With PBEsol, we obtain for Cu$_{4}$Hg$_{2}$SiGeS$_{4}$Se$_{4}$ (P1, No. 1) a ΔE$_{mix}$ vs. C2 Cu$_{2}$HgGeS$_{2}$Se$_{2}$ and C2 Cu$_{2}$HgSiS$_{2}$Se$_{2}$ of 1.291 meV atom⁻¹.